Within r2SCAN+D3(BJ)-ATM, Na1 O2 P1 Pt1 S2 in Ima2 (remark: doubtful) is found to have an average electron effective mass of 1.50 m0.